Computed values

| crystal | symmetry | theory | remark | result |
|---|---|---|---|---|
| AgNi3Fe2O4(BO3)2 | P2/m | r²SCAN+U | the magnetic order is undecided | max. atomic moment 4.01 μ_B; saturation magnetic polarisation J_s 0.33 T; lowest energy among non-FM spin configurations, referenced to FM -42 meV per magnetic atom |
| trigonal V₂OF₂ | P3̄m1 | r²SCAN+rVV10 | - | max. atomic moment 2.11 μ_B; saturation magnetic polarisation J_s 0.00 T; lowest energy among non-FM spin configurations, referenced to FM -283 meV per magnetic atom |
| Ta2WO7 | C2/c | r²SCAN+rVV10 | the magnetic order is undecided | max. atomic moment 0.90 μ_B; saturation magnetic polarisation J_s 0.20 T; unsigned degree of spin polarisation at E_F 100 %; lowest energy among non-FM spin configurations, referenced to FM 0.0 meV per magnetic atom |
| monoclinic CrHf₇N₄ | Pm | PBEsol | - | max. atomic moment 0.85 μ_B; saturation magnetic polarisation J_s 0.00 T; unsigned degree of spin polarisation at E_F 0.00 % |
| monoclinic BiPd₂ZrS₆ | P2/m | r²SCAN+rVV10 | - | max. atomic moment 0.66 μ_B; saturation magnetic polarisation J_s 0.01 T; unsigned degree of spin polarisation at E_F 4 %; lowest energy among non-FM spin configurations, referenced to FM -8 meV per magnetic atom |
| Pt9Si | Cmcm | r²SCAN | the magnetic order is undecided | max. atomic moment 0.34 μ_B; saturation magnetic polarisation J_s 0.08 T; unsigned degree of spin polarisation at E_F 16 %; lowest energy among non-FM spin configurations, referenced to FM 0.0 meV per magnetic atom |
| Fe2MoO6 | R3m | HSE06 | - | max. atomic moment 3.88 μ_B; saturation magnetic polarisation J_s 0.00 T; lowest energy among non-FM spin configurations, referenced to FM -184 meV per magnetic atom |
| orthorhombic Zn₂CoF₆ | Cmmm | r²SCAN+U | - | max. atomic moment 2.64 μ_B; saturation magnetic polarisation J_s 0.00 T; lowest energy among non-FM spin configurations, referenced to FM -7 meV per magnetic atom |